{"compound": "Cu2MnSiS4", "space_group": "I-4, #82", "method": "derived from Berry phases under strain for piezoelectricity (r2SCAN, with HSE06's ε∞)", "thin-film sensor figure of merit (FOM) under substrate clamping [GV/m]": 3.1}
{"compound": "TlCr(SO4)2", "space_group": "C2/m", "method": "derived from a symmetry test for piezoelectricity", "thin-film sensor figure of merit (FOM) under substrate clamping [GV/m]": 0.0}